Calculated properties

Crystal; System; Functional; Remark; Initial-state In 1s core-level binding energy shift relative to the In average in the defect-free film [eV]; Initial-state contribution to the In 1s binding energy shift, referenced to the same atom with no defect present [eV]
In-Ga-O in the amorphous phase (In:Ga at. ratio 1:2); "In atom (bonded to 6 O; to 5 O without the defect; 3.70 Å from the defect) at an O vacancy holding one H (charge -1; as H on metal; the missing O was bonded to 3 Ga; nearest metals Ga at 1.6 Å, Ga at 2.1 Å, Ga at 2.9 Å, In at 3.1 Å and In at 3.4 Å)"; DFT (r2SCAN); "not checked against measurements; a learned potential made the glass; metals trap two of the electrons, and in HSE06 such forms are almost never as stable as charge +1; includes a lasting rearrangement of the glass; without the cell's charged background, about 0.2 eV higher per unit of positive charge; with the core hole its sign may differ"; 0.09; -0.31
In-Zn-O in the amorphous phase (In:Zn at. ratio 5:1); "In atom (bonded to 6 O; 2.59 Å from the defect) at interstitial H (charge +1; as a hydroxyl; nearest metals In at 2.5 Å, In at 2.6 Å, In at 2.7 Å, In at 2.8 Å and Zn at 2.9 Å)"; DFT (r2SCAN); "not checked against measurements; a learned potential made the glass; without the cell's charged background, about 0.2 eV higher per unit of positive charge; with the core hole its sign may differ"; -0.46; 0.06
amorphous multicomponent oxide with In, Ga and Zn cations in a mole ratio of 5:1:6; "In atom (bonded to 5 O and 1 H; to 5 O without the defect; 1.87 Å from the defect) at interstitial H (charge -1; as H on metal; nearest metals Zn at 1.7 Å, In at 1.9 Å, Zn at 2.2 Å, Zn at 3.3 Å and Zn at 3.3 Å)"; DFT (r2SCAN); "not checked against measurements; a learned potential made the glass; usually not the lowest form at this charge; without the cell's charged background, about 0.2 eV higher per unit of positive charge; with the core hole its sign may differ"; -0.18; -0.60
amorphous In-Ga oxide (In:Ga = 2:1); "In atom (bonded to 5 O; 3.21 Å from the defect) at an O vacancy (charge 0; the missing O was bonded to 1 In and 2 Ga; nearest metals In at 1.5 Å, Ga at 1.9 Å, In at 3.2 Å, Ga at 3.2 Å and Ga at 3.4 Å)"; DFT (r2SCAN); "not checked against measurements; a learned potential made the glass; includes a lasting rearrangement of the glass; with the core hole its sign may differ"; -0.28; -0.20
amorphous multicomponent oxide with In, Ga and Zn cations in a mole ratio of 4:1:1; "In atom (bonded to 6 O; to 7 O without the defect; 2.52 Å from the defect) at an O vacancy (charge +2; the missing O was bonded to 4 In; nearest metals In at 2.2 Å, In at 2.4 Å, In at 2.5 Å, In at 2.7 Å and In at 3.6 Å)"; DFT (r2SCAN); "not checked against measurements; a learned potential made the glass; without the cell's charged background, about 0.2 eV higher per unit of positive charge; with the core hole its sign may differ"; 0.11; 0.24
amorphous multicomponent oxide with In, Ga and Zn cations in a mole ratio of 5:1:3; "In atom (bonded to 5 O; 3.99 Å from the defect) (the higher in shift of 2 such) at an O vacancy holding two H (charge 0; as two H on metals; the missing O was bonded to 2 In and 2 Zn; nearest metals In at 2.1 Å, Zn at 2.3 Å, In at 2.4 Å, Zn at 2.6 Å and Zn at 3.7 Å)"; DFT (r2SCAN); "not checked against measurements; a learned potential made the glass; with the core hole its sign may differ"; 0.06; -0.02
amorphous In-Ga-Zn oxide (In:Ga:Zn = 2:1:3); "In atom (bonded to 5 O; to 6 O without the defect; 3.57 Å from the defect) at an O vacancy holding one H (charge -1; as H on metal; the missing O was bonded to 2 In and 1 Ga; nearest metals In at 1.9 Å, Ga at 1.9 Å, In at 2.4 Å, Zn at 2.6 Å and Zn at 3.3 Å)"; DFT (r2SCAN); "not checked against measurements; a learned potential made the glass; it may ionize in a larger cell; metals trap two of the electrons, and in HSE06 such forms are almost never as stable as charge +1; without the cell's charged background, about 0.2 eV higher per unit of positive charge; with the core hole its sign may differ"; 0.02; 0.07
amorphous multicomponent oxide with In, Ga and Zn cations in a mole ratio of 10:1:1; "In atom (bonded to 5 O; 2.83 Å from the defect) at interstitial H (charge -1; as a hydroxyl; nearest metals In at 2.7 Å, In at 2.8 Å, In at 2.8 Å, In at 3.0 Å and In at 3.0 Å)"; DFT (r2SCAN); "not checked against measurements; a learned potential made the glass; metals trap two of the electrons, and in HSE06 such forms are almost never as stable as charge +1; includes a lasting rearrangement of the glass; without the cell's charged background, about 0.2 eV higher per unit of positive charge; with the core hole its sign may differ"; -0.45; -0.05
In2O3 in the amorphous state; "In atom (bonded to 5 O; 3.76 Å from the defect) at an O vacancy (charge +2; the missing O was bonded to 4 In; nearest metals In at 2.4 Å, In at 2.4 Å, In at 2.4 Å, In at 2.5 Å and In at 3.1 Å)"; DFT (r2SCAN); "not checked against measurements; a learned potential made the glass; without the cell's charged background, about 0.2 eV higher per unit of positive charge; with the core hole its sign may differ"; -0.07; 0.37
low-density a-InGaZnO4 model with ρ = 5.53 g·cm⁻³; "In atom (neighbours O at 2.07, 2.09, 2.14 and 2.27 Å; H at 1.98 Å; nearest metal Zn at 3.17 Å; 1.98 Å from the defect) at an O vacancy with one H 2.6 Å away (charge -1; as H on metal; the missing O was bonded to 2 In and 1 Zn; the metals nearest to the vacant site are In at 1.5 Å, In at 1.9 Å, Zn at 3.3 Å, Zn at 3.4 Å and Zn at 3.5 Å)"; DFT (r2SCAN); "not checked against measurements; a learned potential made the glass; the structure isn't a minimum in HSE06; metals trap two of the electrons, and in HSE06 such forms are almost never as stable as charge +1; without the cell's charged background, about 0.2 eV higher per unit of positive charge; with the core hole its sign may differ"; 0.23; -0.30
amorphous multicomponent oxide with In, Ga and Zn cations in a mole ratio of 3:2:1; "In atom (bonded to 5 O and 1 H; to 6 O without the defect; 1.90 Å from the defect) at interstitial H (charge -1; as H on metal; nearest metals In at 1.8 Å, In at 1.9 Å, Zn at 3.0 Å, In at 3.2 Å and Ga at 3.2 Å)"; DFT (r2SCAN); "not checked against measurements; a learned potential made the glass; usually not the lowest form at this charge; includes a lasting rearrangement of the glass; without the cell's charged background, about 0.2 eV higher per unit of positive charge; with the core hole its sign may differ"; 0.59; 0.28
In-Zn-O in the amorphous phase (In:Zn at. ratio 2:1); "In atom (neighbours O at 2.12, 2.20, 2.22, 2.26 and 2.44 Å; H at 1.81 Å; nearest metal Zn at 3.19 Å; 1.8 Å from the defect) at interstitial H (charge -1; as H on metal; nearest metals In at 1.8 Å, Zn at 2.2 Å, Zn at 2.5 Å, In at 2.7 Å and In at 3.0 Å)"; DFT (r2SCAN); "not checked against measurements; a learned potential made the glass; usually not the lowest form at this charge; includes a lasting rearrangement of the glass; without the cell's charged background, about 0.2 eV higher per unit of positive charge; with the core hole its sign may differ"; -0.03; -0.14